DFT results

1. Al4PAs2Sb in P-4m2: DFT (PBEsol) c33 101.4 GPa, c44 47.22 GPa, ν_VRH 0.274, empirical Vickers hardness estimate 5.617 GPa, longitudinal sound velocity v_l (polycrystalline) 5.761 km/s, speed of sound (shear waves, polycrystal) 3.214 km/s